Simulation summary

DFT (r2SCAN) gives In3Cu5O4 [C2/m] an average volume per atom of 16.0 Å³/atom.
DFT (r2SCAN) predicts that La2CoIn5Ga5 [I-4m2] has an average volume per atom of 23.0 Å³/atom.